Computed values

Formula & Space group & Theory & Result \\
\hline
WMoTeSe3 & P-6m2 & r²SCAN+rVV10 & V$_{zz}$(W) -19.0 ×10²¹ V/m²; electric field gradient asymmetry η at the tungsten nucleus 0.00; V$_{zz}$(Te) -19.4 ×10²¹ V/m²; electric field gradient asymmetry η at the tellurium nucleus 0.00 \\
calcite-type LuBO$_{3}$ & - & DFT (r2SCAN) & B quadrupolar coupling magnitude 2.69 MHz; highest B NQR frequency 1.34 MHz; V$_{zz}$(O) -5.75 ×10²¹ V/m²; electric field gradient asymmetry η at the oxygen nucleus 0.90; O quadrupolar coupling magnitude 3.56 MHz; highest O NQR frequency 0.956 MHz \\